First-principles data

Crystal  Symmetry  System  Method  Remark  Result
CH3CH2CH2CH3 adsorbed on Al-terminated γ-TiAl(110)  -  -  detailed balance with unit sticking on optB88-vdW//rev-vdW-DF2  the same calculation in rev-vdW-DF2 missed its lab check on binding energies  log10 of the desorption rate constant in s⁻¹ (200 °C) 11.4; log10 of the desorption rate constant in s⁻¹ (300 °C) 12.0; log10 of the desorption rate constant in s⁻¹ (400 °C) 12.4
polar dissociation of an isolated NbF2Cl molecule to NbF2⁺ and Cl⁻ by electron impact  -  -  CCSD(T)//ωB97X-D3(BJ)  not checked against measurements  thermochemical threshold energy at 0 K 8.97 eV
amorphous In-Ga-Zn-O (In:Ga:Zn = 4:2:3)  -  O atom (bonded to 2 In and 1 Ga; to 3 In and 1 Ga without the defect; 3.75 Å from the defect) at interstitial H (charge -1; as a hydroxyl; nearest metals Zn at 2.4 Å, Ga at 2.5 Å, Zn at 3.0 Å, In at 3.2 Å and Ga at 3.3 Å)  LAK on r2SCAN geometries  such values missed their lab check; a learned potential made the glass; it may ionize in a larger cell; metals trap two of the electrons, and in HSE06 such forms are almost never as stable as charge +1; includes a lasting rearrangement of the glass  quadrupole coupling C_Q of ¹⁷O 4.60 MHz
reaction CHCHC(C(C)(CH))CHCHC* → CHCHCCHCHC* + CHCC* on Ru(10-11)  -  -  harmonic transition-state theory on optB88-vdW//rev-vdW-DF2  the same calculation in rev-vdW-DF2 missed its lab check on barriers  log10 of the forward rate constant in s⁻¹ (200 °C) 3.8; log10 of the forward rate constant in s⁻¹ (300 °C) 5.5; log10 of the forward rate constant in s⁻¹ (400 °C) 6.7; log10 of the backward rate constant in s⁻¹ (300 °C, per site at unit coverages) -1.4
substitution step from [Ta(O2)2(OH)2(H2O)]⁻ to [Ta(O2)3(H2O)2]⁻ in water (H2O2 consumed, H2O released)  -  ligand, in any protonation state: peroxide  DLPNO-CCSD(T)/CBS//B3LYP-D4 plus ωB97M-V/SMD solvation with no outer waters  not checked against measurements, and ωB97M-V/SMD's mean absolute error on binding constants is 8.1 log units  log10 of the equilibrium constant at 25 °C 1.2
vacuum-separated HfO2 (112) slab containing 8 cation planes and constructed from the tetragonal structure (space group P42/nmc)  -  indexed with a = 3.6 Å, b = 3.6 Å, c = 5.2 Å, coverage of 5 H2O per 36 Å² on each surface  one-shot HSE06 on r2SCAN+rVV10 orbitals and geometries  not checked against measurements  energy of the crystal that it was cut from relative to the bulk monoclinic (P21/c) phase 155.5 meV per cation
[SiCl(CH3)3···SiF(OSiH3)3]‡ transition state on the gas-phase pathway to SiF(CH3)3 + SiCl(OSiH3)3  -  singlet path; second reactant: a molecular model of a fluoride; surface modeled: silica  ωB97X-D3(BJ)  -  Si-Cl distance (forming bond) 2.79 Å; Si-Cl Mayer bond order (forming bond) 0.27
amorphous In-Ga-Zn-O (In:Ga:Zn = 10:1:1)  -  O atom (of a hydroxyl; neighbours In at 2.13 Å (which has 6 O), In at 2.25 Å (6 O), In at 2.34 Å (6 O); H at 1.008 Å; 1.01 Å from the defect) at interstitial H (charge +1; as a hydroxyl; nearest metals Zn at 2.2 Å, In at 2.6 Å, In at 2.7 Å, In at 2.8 Å and In at 2.9 Å), spectrum broadened by 1 eV, photon energies calibrated using the experimental ZnO peak  LAK with a full core hole on r2SCAN geometries  not checked against measurements; a learned potential made the glass  peak cross-section of the O K-edge absorption (1st of 2 peaks) 0.84 Mb; peak cross-section of the O K-edge absorption (2nd of 2 peaks) 1.13 Mb
S substituting for Se in free-standing monolayer InSe  -  -  rev-vdW-DF2  not checked against measurements  formation energy when neutral (from α-S and solid Se) -0.10 eV
sapphire (aluminum oxide)  -  point defect Al_i, charge -2, spin 1/2, about C3 symmetry, nucleus: O with 3 Al at 1.75 to 1.80 Å, 2.96 Å from the atom with the most spin, mean of 3 alike  r2SCAN on HSE06 geometries  the state is in doubt; in a test radical the isotropic part was over 25% off the all-electron value  isotropic ¹⁷O hyperfine coupling a -43.5 MHz; axial ¹⁷O hyperfine coupling b (A∥ = a + 2b) -7.22 MHz
H loss from adsorbed Mo(NH2)I3 to give Mo(NH)I3* and H* on β-Mo2N(001) with Mo/N termination  -  -  r2SCAN+rVV10//rev-vdW-DF2  this method puts whole depositions too far uphill; the program warned about an electronic state; close to its periodic image, so may depend on the cell's size  reaction energy (each species adsorbed separately) 0.33 eV
gaseous Pd(OH)  -  name: hydroxopalladium  CCSD(T)//ωB97X-D3(BJ)  not checked against measurements  vertical ionization energy 9.10 eV; adiabatic ionization energy 9.01 eV; vertical electron affinity 1.47 eV; adiabatic electron affinity 1.50 eV; anion vertical detachment energy 1.54 eV
cobalt  No. 225  migration of the F interstitial, ferromagnetic state  r2SCAN + harmonic transition-state theory on rescaled RPBE geometries and vibrations  not checked against measurements; this functional tends to overestimate metals' moments; most of the impurity would be trapped at vacancies, so a measured diffusivity would be lower  log10 of the diffusivity in m²/s (100 °C) -18.3; log10 of the diffusivity in m²/s (400 °C) -13.0; log10 of the diffusivity in m²/s (800 °C) -10.6; activation energy of diffusion (Arrhenius slope at 400 °C) 0.88 eV; log10 of the diffusion prefactor D0 in m²/s (400 °C) -6.4
Ta5Sb4  No. 87  crystal structure from r2SCAN  LAK  -  mean Fermi velocity 4.40 ×10⁵ m/s
amorphous InGaZnO4  -  O atom (bonded to 2 In and 2 Zn; 2.74 Å from the defect) at an O vacancy holding two H (charge 0; as two H on metals; the missing O was bonded to 3 In and 1 Ga; nearest metals Ga at 1.7 Å, In at 2.1 Å, In at 2.3 Å, In at 2.6 Å and Zn at 3.4 Å)  r2SCAN  not checked against measurements; a learned potential made the glass; with the core hole its sign may differ  initial-state O 1s binding-energy shift (relative to its element's mean in the defect-free film) -0.41 eV; initial-state O 1s binding-energy shift (relative to the same atom without the defect) 0.15 eV
copper dialuminide  No. 140  C-O pair (interstitial C and interstitial O), theta-phase structure, 96 sites per supercell, 3.50 Å from each other, bridged by 1 host atom, aluminum coordination 5-fold at C and 4-fold at O  r2SCAN  not checked against measurements  binding energy (positive if they attract) 0.120 eV
zinc blende gallium arsenide  -  point defect V_Ga, total spin moment of 1 μB in the -2 charge state and 0 μB in the -3 charge state  HSE06  such barriers missed their lab check, and real ones can be far lower  classical capture barrier from the configuration-coordinate curves (electron capture at charge -2) 0.10 eV
aqueous cleavage of the Si-O bond of Si(C2H5)(OH)2-OSiH3 (a cluster model of a low-k film or a silane's monolayer) by HF with H3O⁺  -  associative mechanism, 3 additional explicit waters, preformed etchant complex at 1 mol/L  r2SCAN-D4/SMD//B3LYP-D4  this method missed its lab check  Gibbs energy of the product complex relative to the separated reactants (25 °C) 11.7 kJ/mol
the gas-phase reaction GaMe2(NiPr2) → GaMe2(NHiPr) + propene  -  -  PBE0-D3(BJ)  -  magnitude of the transition state's imaginary frequency 1195 cm-1; C-H distance in the transition state (breaking bond) 1.663 Å; N-C distance in the transition state (breaking bond) 1.545 Å; N-H distance in the transition state (forming bond) 1.171 Å
hafnium monosilicide  No. 62  jump of one host Si atom into a neighboring Si vacancy, jump vector (0, 1, 0) in fractional coordinates, jump length 3.77 Å  RPBE  not checked against measurements  energy barrier 4.55 eV
gas-phase ligand exchange MoCp(CO)2(NO) + AlCl3 → MoCl(CO)2(NO) + AlCpCl2  -  -  ωB97M-V//ωB97X-D3(BJ)  not checked against measurements  reaction enthalpy at 298 K 155.3 kJ/mol; Gibbs energy of reaction at 100 °C and 1 bar 144.9 kJ/mol; Gibbs energy of reaction at 200 °C and 1 bar 142.3 kJ/mol; Gibbs energy of reaction at 300 °C and 1 bar 139.6 kJ/mol; Gibbs energy of reaction at 400 °C and 1 bar 136.9 kJ/mol
B- and P-doped silica glass with B:P:Si = 3:2:14 (simulated as Si28B6P4O75)  -  reaction Si-O + HF → Si-F + H-O of one molecule with one Si-O bond, site selected as typical, Si–O distance 1.62 Å, first shell of 4 O for the attacked Si and 2 Si for the leaving O, Si–O–Si = 143°  PBE0-D3(BJ) on r2SCAN+rVV10 geometries  the glass is a bond-switching model; the highest of 2 saddles  computed gap of the cell at Γ (at the transition state) 7.73 eV
bare (111) face of copper  -  reaction [C4H9S]* + MoCl5 → Cl* + [C4H9S]MoCl4 at a full inhibitor layer of butanethiol (bound by BuSH → C4H9S* + ½ H2; 6.1 per nm²), at a gas pressure of 10 Pa, in a 1.48 nm² simulation cell  transition-state theory on rev-vdW-DF2//r2SCAN+rVV10  not checked against measurements; a higher saddle may lie on the way; an inhibitor lifts off the surface, over an unknown barrier; from a constrained structure, not a true saddle; includes a rearrangement of the surface; the adsorbed precursor is ionized, so this holds only at about one per cell; the top may be a constrained point on the way into the layer; with estimated vibrations  Arrhenius activation energy of the reaction from the adsorbed state (400 °C) 2.60 eV; log10 of the rate constant of the reaction from the adsorbed state in s⁻¹ (400 °C) -7.1
amorphous Ta2O5 with 4.7 OH/nm²  -  inhibitor layer of pyridine (bound by pyridine → pyridine*), slab cell with a surface area of 1.27 nm²  rev-vdW-DF2//r2SCAN+rVV10  r2SCAN+rVV10 missed its lab check on layers' densities and losses; one more molecule would fit; one patch of a glass that a learned potential made; the slab has a lower form  reaction energy per added molecule (from 0.8 to 1.6 per nm²) -1.16 eV; reaction energy per added molecule (from 1.6 to 2.4 per nm²) -0.71 eV